First-principles data

PET-OMAD-S (machine-learned potential) predicts that a two-dimensional structure of Hf2SnS3Se3 has an alloy formation energy referenced to the corresponding SnSSe and HfSSe sheets of 46.72 meV atom⁻¹.